Computed values

optB88-vdW//r2SCAN+rVV10 gives the reaction MoCl5 → MoCl4* + Cl* at a full inhibitor layer of butylphosphonic acid (bound by BuPO3H2 → PC4H10O3* + ½ H2; 5.7 per nm²) on bare (0001) face of ruthenium (cell footprint 1.57 nm²) (remark: not checked against measurements; from a constrained structure, not a true saddle; the inhibitors move aside, over an unknown barrier; the reference layer relaxed to a lower form) a saddle-point energy relative to the isolated reactants of 4.27 eV and a transition-state energy difference between the inhibited and uninhibited surfaces (inhibited − uninhibited, each at its best site) of 9.23 eV.

PBE0-D3(BJ) on r2SCAN+rVV10 geometries gives the reaction Si-O + H2O → Si-OH + H-O of one molecule with one Si-O bond in amorphous SiOₓ with x = 1.5 (modelled as Si44O66) (at one 1.63 Å bond picked for a low product, with the attacked Si bonded to 4 O, and the leaving O to 2 Si at an angle of 153° to the bond) (remark: barely checked against measurements; the glass is a bond-switching model; probably about 0.2 eV too low, to judge by coupled cluster on molecules) a TS energy (relative to the isolated molecule and bare glass) of 1.00 eV and an E_a (from the molecule's lowest state next to the bond) of 1.55 eV.

optB88-vdW//r2SCAN+rVV10 gives the reaction HfCp(NMe2)3 → Hf(C5H5)(NMe2)2* + NMe2* (HfCp(NMe2)3 = (cyclopentadienyl)tris(dimethylamido)hafnium) at a full inhibitor layer of iodoethane (bound by EtI → C2H4* + I* + ½ H2; 2.7 per nm²) on bare (110) face of tungsten (cell footprint 1.48 nm²) (remark: not checked against measurements; the inhibitors move aside, over an unknown barrier) a saddle-point energy relative to the isolated reactants of 1.26 eV, a surface reaction barrier starting from the adsorbed state of 2.17 eV, a transition-state energy difference between the inhibited and uninhibited surfaces (inhibited − uninhibited, each at its best site) of 3.49 eV and a reaction energy from the separated reactants to the adsorbed products of -0.47 eV.

HSE06-D3(BJ)//r2SCAN+rVV10 gives the reaction [C4H9O3P]H* + Ru(EtCp)(dmpd) → [C4H9O3P]Ru(EtCp)* + Hdmpd (Ru(EtCp)(dmpd) = (2,4-dimethylpentadienyl)(ethylcyclopentadienyl)ruthenium) at a full inhibitor layer of butylphosphonic acid (bound by BuPO3H2 + OH* → PC4H10O3* + H2O; 3.4 per nm²) on a-SiO₂ (4.1 OH/nm²) (cell footprint 1.45 nm²) (remark: not checked against measurements; a higher saddle may lie on the way; an unconfirmed saddle; one patch of a glass that a learned potential made; the slab has a lower form) a saddle-point energy relative to the isolated reactants of 0.88 eV and a surface reaction barrier starting from the adsorbed state of 1.74 eV.